TaHfSi<sub>2</sub>P<sub>2</sub> (space group P4mm, no. 99) was studied in r2SCAN meta-GGA, where its volume equals 15.8 Å3/atom.